Within transition-state theory on optB88-vdW//r2SCAN+rVV10, the reaction Ru(EtCp)2 → C14H17Ru* + H* (by C-H scission, and then H2O leaves to the gas; Ru(EtCp)2 = bis(ethylcyclopentadienyl)ruthenium) at a full inhibitor layer of 3-hexyne (bound by hexyne + H* → C6H11*; 2.7 per nm²), less one molecule per cell, on Mo native oxide, modeled as a-MoO3 with 4.1 OH/nm² (at a gas pressure of 10 Pa, in a 1.46 nm² simulation cell) (remark: not checked against measurements; from a constrained structure, not a true saddle; its electronic state is in doubt; one patch of a glass that a learned potential made; with estimated vibrations) is found to have a Arrhenius activation energy of the reaction from the adsorbed state (250 °C) of 1.42 eV, a log10 of the rate constant of the reaction from the adsorbed state in s⁻¹ (250 °C) of -0.1, a log10 of the reverse rate constant in s⁻¹ (250 °C) of 5.1 and a log10 of the reaction probability per collision (250 °C) of -9.2.

The reaction O-H* + ZrCl4 → O-ZrCl3* + HCl at a full inhibitor layer of aniline (bound by aniline + OH* → C6H6N* + H2O; 4.2 per nm²), less one molecule per cell, on amorphous HfO2 with 6.7 OH/nm² (at a gas pressure of 10 Pa, in a 1.19 nm² simulation cell) was studied in transition-state theory on ωB97M-V//r2SCAN+rVV10 (remark: not checked against measurements; one patch of a glass that a learned potential made; with estimated vibrations), where its Arrhenius activation energy of the reaction from the adsorbed state (250 °C) equals 1.29 eV, its log10 of the rate constant of the reaction from the adsorbed state in s⁻¹ (250 °C) equals 0.6, its log10 of the reverse rate constant in s⁻¹ (250 °C) equals 11.4 and its log10 of the reaction probability per collision (250 °C) equals 0.0.

Within transition-state theory on optB88-vdW//r2SCAN+rVV10, the reaction Mo(CO)3(cht·H)* + H2 → MoH(CO)3(cht·H)* + H* (with that H on an atom that held the fragment) on Mo(cht)(CO)3-dosed a-TiO2, 4.1 OH/nm², i.e. O-H* + Mo(cht)(CO)3 → O-Mo(CO)3(cht·H)* (at a gas pressure of 10 Pa, in a 1.46 nm² simulation cell) (remark: not checked against measurements; a higher saddle may lie on the way; one patch of a glass that a learned potential made; with estimated vibrations) is found to have a Arrhenius activation energy of the reaction from the adsorbed state (250 °C) of 1.00 eV, a log10 of the rate constant of the reaction from the adsorbed state in s⁻¹ (250 °C) of 7.5, a log10 of the reverse rate constant in s⁻¹ (250 °C) of 7.5 and a log10 of the forward rate per site in s⁻¹, ignoring the reverse reaction (250 °C) of -1.2.

Within transition-state theory on r2SCAN+rVV10, the reaction [C4H9S]* + Ru(tmm)(CO)3 → [C4H9S]Ru(tmm)(CO)2* + CO (Ru(tmm)(CO)3 = tricarbonyl(trimethylenemethane)ruthenium) at a full inhibitor layer of butanethiol (bound by BuSH + OH* → C4H9S* + H2O; 5.8 per nm²), less one molecule per cell, on hydroxylated (0001) surface of hexagonal La2O3 with 10.0 OH groups per nm² (at a gas pressure of 10 Pa, in a 1.20 nm² simulation cell) (remark: not checked against measurements; a higher saddle may lie on the way; a spectator ligand has slipped on or left its metal; an unconfirmed saddle; other bonds change too; the slab has a lower form; the surface has many forms, and lower ones may exist; with estimated vibrations) is found to have a Arrhenius activation energy of the reaction from the adsorbed state (250 °C) of 3.26 eV, a log10 of the prefactor of the reaction from the adsorbed state in s⁻¹ (250 °C) of 12.3, a log10 of the rate constant of the reaction from the adsorbed state in s⁻¹ (250 °C) of -19.1, a log10 of the reverse rate constant in s⁻¹ (250 °C) of 5.1 and a log10 of the reaction probability per collision (250 °C) of -31.7.

Within transition-state theory on rev-vdW-DF2//r2SCAN+rVV10, the reaction Si-H* + Ru(EtCp)2 → Si-Ru(EtCp)* + EtCpH (Ru(EtCp)2 = bis(ethylcyclopentadienyl)ruthenium) at a full inhibitor layer of butanethiol (bound by BuSH + NH2* → C4H9S* + NH3; 3.4 per nm²), less one molecule per cell, on Si(100)-(2×1) surface with one NH2 and one H per dimer and all NH2 groups aligned on one side of the row (at a gas pressure of 10 Pa, in a 1.18 nm² simulation cell) (remark: not checked against measurements; a spectator ligand has slipped on or left its metal; an unconfirmed saddle; crowded by its periodic images; with estimated vibrations) is found to have a Arrhenius activation energy of the reaction from the adsorbed state (250 °C) of 2.37 eV and a log10 of the rate constant of the reaction from the adsorbed state in s⁻¹ (250 °C) of -11.8.

The reaction Ta(NtBu)(NMe2)3 → C10H26N4Ta* + H* (by C-H scission; Ta(NtBu)(NMe2)3 = (tert-butylimido)tris(dimethylamido)tantalum) on pristine Cu(111) (at a gas pressure of 10 Pa, in a 1.48 nm² simulation cell) was studied in transition-state theory on r2SCAN+rVV10 (remark: this method missed its lab check on sticking probabilities), where its Arrhenius activation energy of the reaction from the adsorbed state (250 °C) equals 0.87 eV, its log10 of the prefactor of the reaction from the adsorbed state in s⁻¹ (250 °C) equals 14.1, its log10 of the rate constant of the reaction from the adsorbed state in s⁻¹ (250 °C) equals 5.7, its log10 of the reverse rate constant in s⁻¹ (250 °C) equals 7.0 and its log10 of the reaction probability per collision (250 °C) equals 0.0.

The reaction HfI4 → HfI3* + I* at a full inhibitor layer of ethanol (bound by EtOH → C2H5O* + ½ H2; 6.7 per nm²), less one molecule per cell, on pristine W(110) (at a gas pressure of 10 Pa, in a 1.48 nm² simulation cell) was studied in transition-state theory on r2SCAN+rVV10 (remark: not checked against measurements; from a constrained structure, not a true saddle; the inhibitors move aside, over an unknown barrier; the reference layer relaxed to a lower form; the top may be a constrained point on the way into the layer; with estimated vibrations), where its Arrhenius activation energy of the reaction from the adsorbed state (250 °C) equals 0.04 eV, its log10 of the prefactor of the reaction from the adsorbed state in s⁻¹ (250 °C) equals 12.1, its log10 of the rate constant of the reaction from the adsorbed state in s⁻¹ (250 °C) equals 11.7, its log10 of the reverse rate constant in s⁻¹ (250 °C) equals 9.8 and its log10 of the forward rate per site in s⁻¹, ignoring the reverse reaction (250 °C) equals 2.2.

Within transition-state theory on HSE06-D3(BJ)//r2SCAN+rVV10, the reaction N-H* + Ru(acac)2(CO)2 → N-Ru(acac)(CO)2* + Hacac (Ru(acac)2(CO)2 = bis(acetylacetonato)dicarbonylruthenium) on amorphous Si3N4 surface with 4.3 NH2 nm⁻² and 4.3 NH nm⁻² (at a gas pressure of 10 Pa, in a 2.33 nm² simulation cell) (remark: r2SCAN+rVV10 missed its lab check on sticking probabilities; its edge-sharing tetrahedra may be unusually reactive; one patch of a glass that a learned potential made; the saddle may be that of another motion; the slab has a lower form) is found to have a Arrhenius activation energy of the reaction from the adsorbed state (250 °C) of 1.30 eV, a log10 of the rate constant of the reaction from the adsorbed state in s⁻¹ (250 °C) of 0.0, a log10 of the reverse rate constant in s⁻¹ (250 °C) of 10.8 and a log10 of the reaction probability per collision (250 °C) of -9.8.

The reaction HfCl4 → HfCl3* + Cl* at a full inhibitor layer of 1,3-diisopropylimidazol-2-ylidene (bound by IiPr → C9H15N2* + ½ H2; 1.9 per nm²), less one molecule per cell, on pristine Ru(0001) (at a gas pressure of 10 Pa, in a 1.57 nm² simulation cell) was studied in transition-state theory on r2SCAN+rVV10 (remark: not checked against measurements; with estimated vibrations), where its Arrhenius activation energy of the reaction from the adsorbed state (250 °C) equals 0.16 eV, its log10 of the prefactor of the reaction from the adsorbed state in s⁻¹ (250 °C) equals 13.1, its log10 of the rate constant of the reaction from the adsorbed state in s⁻¹ (250 °C) equals 11.5, its log10 of the reverse rate constant in s⁻¹ (250 °C) equals 11.7 and its log10 of the forward rate per site in s⁻¹, ignoring the reverse reaction (250 °C) equals 4.1.

The reaction O-H* + Ru(tmm)(CO)3 → O-Ru(CO)3(tmm·H)* (Ru(tmm)(CO)3 = tricarbonyl(trimethylenemethane)ruthenium) at a full inhibitor layer of (dimethylamino)dimethyl(octyl)silane (bound by SiMe2(nOct)(NMe2) + H* → SiC10H23* + C2H7N; 2.8 per nm²) on amorphous SiO2 with 4.1 OH/nm² (at a gas pressure of 10 Pa, in a 1.45 nm² simulation cell) was studied in transition-state theory on r2SCAN+rVV10 (remark: not checked against measurements; from a constrained structure, not a true saddle; one patch of a glass that a learned potential made; the slab has a lower form; with estimated vibrations), where its Arrhenius activation energy of the reaction from the adsorbed state (250 °C) equals 4.01 eV, its log10 of the prefactor of the reaction from the adsorbed state in s⁻¹ (250 °C) equals 11.9, its log10 of the rate constant of the reaction from the adsorbed state in s⁻¹ (250 °C) equals -26.7 and its log10 of the reaction probability per collision (250 °C) equals -38.1.

Within transition-state theory on optB88-vdW//r2SCAN+rVV10, the reaction Ru(EtCp)2 → C14H17Ru* + H* (by C-H scission; Ru(EtCp)2 = bis(ethylcyclopentadienyl)ruthenium) at a full inhibitor layer of butylphosphonic acid (bound by BuPO3H2 → PC4H10O3* + ½ H2; 5.4 per nm²), less one molecule per cell, on pristine Co(0001) (at a gas pressure of 10 Pa, in a 1.47 nm² simulation cell) (remark: not checked against measurements; with estimated vibrations) is found to have a Arrhenius activation energy of the reaction from the adsorbed state (250 °C) of 2.23 eV, a log10 of the rate constant of the reaction from the adsorbed state in s⁻¹ (250 °C) of -8.4, a log10 of the reverse rate constant in s⁻¹ (250 °C) of 8.5 and a log10 of the reaction probability per collision (250 °C) of -18.3.

The reaction MoO2Br* + H2 → MoHO2* + HBr on disordered RuO2 layer on Ru(0001), with 3.8 OH per nm² (a model of ruthenium's native oxide), carrying the product of O-H* + MoO2Br2 → O-MoO2Br* + HBr (at a gas pressure of 10 Pa, in a 1.57 nm² simulation cell) was studied in transition-state theory on rev-vdW-DF2//r2SCAN+rVV10 (remark: not checked against measurements; its electronic state is in doubt; one patch of a glass that a learned potential made), where its Arrhenius activation energy of the reaction from the adsorbed state (250 °C) equals 1.32 eV, its log10 of the rate constant of the reaction from the adsorbed state in s⁻¹ (250 °C) equals -2.7, its log10 of the reverse rate constant in s⁻¹ (250 °C) equals 9.7, its Arrhenius activation energy of desorption of the gaseous product (250 °C) equals 0.26 eV, its log10 of the rate constant of desorption of the gaseous product in s⁻¹ (250 °C) equals 12.6 and its log10 of the reaction probability per collision (250 °C) equals -15.5.

The reaction O-H* + Hf(NMe2)4 → O-Hf(NMe2)3* + HNMe2 (Hf(NMe2)4 = tetrakis(dimethylamido)hafnium) at a full inhibitor layer of (dimethylamino)trimethylsilane (bound by SiMe3(NMe2) + H* → SiC3H9* + C2H7N; 2.5 per nm²), less one molecule per cell, on amorphous Si2N2O (1.7 NH2/nm², 3.4 OH/nm², 3.4 NH/nm²) (at a gas pressure of 10 Pa, in a 1.18 nm² simulation cell) was studied in transition-state theory on ωB97M-V//r2SCAN+rVV10 (remark: not checked against measurements; its edge-sharing tetrahedra may be unusually reactive; one patch of a glass that a learned potential made; the slab has a lower form; with estimated vibrations), where its Arrhenius activation energy of the reaction from the adsorbed state (250 °C) equals 0.43 eV, its log10 of the rate constant of the reaction from the adsorbed state in s⁻¹ (250 °C) equals 4.4, its log10 of the reverse rate constant in s⁻¹ (250 °C) equals 4.6 and its log10 of the reaction probability per collision (250 °C) equals -6.8.

Within transition-state theory on HSE06-D3(BJ)//r2SCAN+rVV10, the reaction Ru(tmm)(CO)3 → Ru(tmm)(CO)2* + CO (Ru(tmm)(CO)3 = tricarbonyl(trimethylenemethane)ruthenium) at a full inhibitor layer of 3-hexyne (bound by hexyne + H* → C6H11*; 2.7 per nm²) on amorphous WO3 with 4.1 OH per nm² (a model of tungsten's native oxide) (1.46 nm² cell, gas at 10 Pa) (remark: not checked against measurements; from a constrained structure, not a true saddle; one patch of a glass that a learned potential made; with estimated vibrations) is found to have a Arrhenius activation energy of the reaction from the adsorbed state (250 °C) of 2.47 eV, a log10 of the rate constant of the reaction from the adsorbed state in s⁻¹ (250 °C) of -10.8, a log10 of the reverse rate constant in s⁻¹ (250 °C) of 10.3 and a log10 of the reaction probability per collision (250 °C) of -22.8.

The reaction Mo(cht)(CO)3 → Mo(cht)(CO)2* + CO* (and then CO leaves to the gas; Mo(cht)(CO)3 = tricarbonyl(cycloheptatriene)molybdenum) at a full inhibitor layer of pyridine (bound by pyridine → C5H4N* + ½ H2; 4.5 per nm²), less one molecule per cell, on bare TiN(100) (1.78 nm² cell, gas at 10 Pa) was studied in transition-state theory on optB88-vdW//r2SCAN+rVV10 (remark: not checked against measurements; a spectator ligand has slipped on or left its metal; an unconfirmed saddle; its electronic state is in doubt; with estimated vibrations), where its Arrhenius activation energy of the reaction from the adsorbed state (250 °C) equals 1.75 eV and its log10 of the rate constant of the reaction from the adsorbed state in s⁻¹ (250 °C) equals -6.0.

The reaction Ta(NtBu)(NMe2)3 → Ta(NtBu)(NMe2)2* + NMe2* (Ta(NtBu)(NMe2)3 = (tert-butylimido)tris(dimethylamido)tantalum) at a full inhibitor layer of aniline (bound by aniline → C6H6N* + ½ H2; 2.6 per nm²), less one molecule per cell, on pristine Mo(110) (at a gas pressure of 10 Pa, in a 1.54 nm² simulation cell) was studied in transition-state theory on optB88-vdW//r2SCAN+rVV10 (remark: not checked against measurements; from a constrained structure, not a true saddle; its electronic state is in doubt; with estimated vibrations), where its Arrhenius activation energy of the reaction from the adsorbed state (250 °C) equals 0.53 eV, its log10 of the rate constant of the reaction from the adsorbed state in s⁻¹ (250 °C) equals 4.6 and its log10 of the forward rate per site in s⁻¹, ignoring the reverse reaction (250 °C) equals -0.3.

Within transition-state theory on HSE06-D3(BJ)//r2SCAN+rVV10, the reaction O-H* + MoO2Cl2 → O-MoO2Cl* + HCl at a full inhibitor layer of (dimethylamino)trimethylsilane (bound by SiMe3(NMe2) + H* → SiC3H9* + C2H7N; 2.3 per nm²), less one molecule per cell, on hydroxylated rutile SnO2(110) carrying 4.7 terminal OH per nm² and 4.7 bridging OH per nm² (at a gas pressure of 10 Pa, in a 1.29 nm² simulation cell) (remark: not checked against measurements; sensitive to the slab's thickness; with estimated vibrations) is found to have a Arrhenius activation energy of the reaction from the adsorbed state (400 °C) of 0.73 eV, a log10 of the rate constant of the reaction from the adsorbed state in s⁻¹ (400 °C) of 7.7, a log10 of the reverse rate constant in s⁻¹ (400 °C) of 10.0 and a log10 of the reaction probability per collision (400 °C) of -1.5.

Within transition-state theory on optB88-vdW//r2SCAN+rVV10, the reaction HfCp(NMe2)3 → C11H22HfN3* + H* (by C-H scission, on the surface's metal atoms; HfCp(NMe2)3 = (cyclopentadienyl)tris(dimethylamido)hafnium) on bare cubic TaN(100), distorted (1.54 nm² cell, gas at 10 Pa) (remark: r2SCAN+rVV10 missed its lab check on sticking probabilities; a structure isn't fully relaxed; includes a rearrangement of the surface; its electronic state is in doubt; the ideal slab's distortion is peculiar to this cell; with estimated vibrations) is found to have a Arrhenius activation energy of the reaction from the adsorbed state (250 °C) of 1.02 eV and a log10 of the rate constant of the reaction from the adsorbed state in s⁻¹ (250 °C) of 3.5.

Within transition-state theory on optB88-vdW//r2SCAN+rVV10, the reaction MoO2(acac)* + H2 → MoHO2* + Hacac on Cu2O(100) with 5.6 bridging OH per nm² (a model of copper's native oxide), carrying the product of O-H* + MoO2(acac)2 → O-MoO2(acac)* + Hacac (at a gas pressure of 10 Pa, in a 1.43 nm² simulation cell) (remark: not checked against measurements; the precursor's own reaction is doubtful) is found to have a Arrhenius activation energy of the reaction from the adsorbed state (250 °C) of 1.22 eV, a log10 of the rate constant of the reaction from the adsorbed state in s⁻¹ (250 °C) of -0.6, a log10 of the reverse rate constant in s⁻¹ (250 °C) of 9.6, a Arrhenius activation energy of desorption of the gaseous product (250 °C) of 0.78 eV, a log10 of the rate constant of desorption of the gaseous product in s⁻¹ (250 °C) of 10.6 and a log10 of the reaction probability per collision (250 °C) of -13.6.

Within transition-state theory on ωB97M-V//r2SCAN+rVV10, the reaction O-H* + MoO2Cl2 → O-MoO2Cl* + HCl at a full inhibitor layer of butylsilane (bound by SiH3(nBu) + H* → SiC4H11* + H2; 2.7 per nm²), less one molecule per cell, on amorphous Al2O3 with 7.2 OH per nm² (1.11 nm² cell, gas at 10 Pa) (remark: not checked against measurements; a higher saddle may lie on the way; an unconfirmed saddle; one patch of a glass that a learned potential made; the slab has a lower form; with estimated vibrations) is found to have a Arrhenius activation energy of the reaction from the adsorbed state (400 °C) of 0.45 eV, a log10 of the rate constant of the reaction from the adsorbed state in s⁻¹ (400 °C) of 9.9, a log10 of the reverse rate constant in s⁻¹ (400 °C) of 10.8 and a log10 of the reaction probability per collision (400 °C) of -2.8.

The reaction Ru(C5H5)* + H2 → RuH(C5H5)* + H* (with that H on an atom that held the fragment) on product state of O-H* + RuCp2 → O-Ru(C5H5)* + CpH on amorphous Ta2O5 with 4.7 OH per nm² (at a gas pressure of 10 Pa, in a 1.27 nm² simulation cell) was studied in transition-state theory on optB88-vdW//r2SCAN+rVV10 (remark: not checked against measurements; a bond of the adsorbed molecule is much longer than in the gas; one patch of a glass that a learned potential made; the adsorbed and transition states count from slightly different forms of the surface; the slab has a lower form), where its Arrhenius activation energy of the reaction from the adsorbed state (250 °C) equals 1.17 eV, its log10 of the rate constant of the reaction from the adsorbed state in s⁻¹ (250 °C) equals 1.7 and its log10 of the forward rate per site in s⁻¹, ignoring the reverse reaction (250 °C) equals -5.8.

The reaction Ru(EtCp)(dmpd) → Ru(EtCp)* + dmpd* (Ru(EtCp)(dmpd) = (2,4-dimethylpentadienyl)(ethylcyclopentadienyl)ruthenium) on pristine C54-TiSi2(001) (at a gas pressure of 10 Pa, in a 1.57 nm² simulation cell) was studied in transition-state theory on optB88-vdW//r2SCAN+rVV10 (remark: r2SCAN+rVV10 missed its lab check on sticking probabilities; a higher saddle may lie on the way; its electronic state is in doubt; the adsorbed molecule has a nearly broken bond; the saddle may be that of another motion; the slab has a lower form), where its Arrhenius activation energy of the reaction from the adsorbed state (250 °C) equals 0.53 eV and its log10 of the rate constant of the reaction from the adsorbed state in s⁻¹ (250 °C) equals 9.5.

The reaction MoCl5 → MoCl4* + Cl* at a full inhibitor layer of (dimethylamino)trimethylsilane (bound by SiMe3(NMe2) → SiC5H14N* + ½ H2; 2.0 per nm²), less one molecule per cell, on pristine Rh(111) (at a gas pressure of 10 Pa, in a 0.99 nm² simulation cell) was studied in transition-state theory on optB88-vdW//r2SCAN+rVV10 (remark: not checked against measurements; its electronic state is in doubt; r2SCAN+rVV10's magnetism here may be an artefact; with estimated vibrations), where its Arrhenius activation energy of the reaction from the adsorbed state (400 °C) equals 0.08 eV, its log10 of the rate constant of the reaction from the adsorbed state in s⁻¹ (400 °C) equals 12.6, its log10 of the reverse rate constant in s⁻¹ (400 °C) equals 5.7 and its log10 of the reaction probability per collision (400 °C) equals 0.0.

The reaction [C4H9O3P]H* + MoO2Cl2 → [C4H9O3P]MoO2Cl* + HCl at a full inhibitor layer of butylphosphonic acid (bound by BuPO3H2 → PC4H10O3* + ½ H2; 4.8 per nm²) on pristine Pt(111) (at a gas pressure of 10 Pa, in a 1.67 nm² simulation cell) was studied in transition-state theory on optB88-vdW//r2SCAN+rVV10 (remark: not checked against measurements; with estimated vibrations), where its Arrhenius activation energy of the reaction from the adsorbed state (400 °C) equals 0.88 eV, its log10 of the rate constant of the reaction from the adsorbed state in s⁻¹ (400 °C) equals 6.6 and its log10 of the reaction probability per collision (400 °C) equals -5.9.